Computed values

Na5Sn2 (space group R-3m)
functional: BEEF-vdW
calculated band gap: 0.00 eV

V8Ir (space group I4/mmm)
functional: SevenNet-l3i5 (machine-learned potential)
lowest optical phonon at the zone centre (negative if imaginary): 82.70 cm⁻¹

NiTiAl2 (space group P3m1)
functional: DFT-PBEsol
bulk modulus: 117 GPa

Hf5Ru3 (space group P4/mmm)
functional: MACE-MPA-0 (machine-learned potential)
elastic constant C44: 57.41 GPa
Poisson's ratio (Hill average): 0.318
longitudinal speed of sound in a polycrystal: 4.405 km/s
transverse speed of sound in a polycrystal: 2.276 km/s
elastic Debye temperature: 288.4 K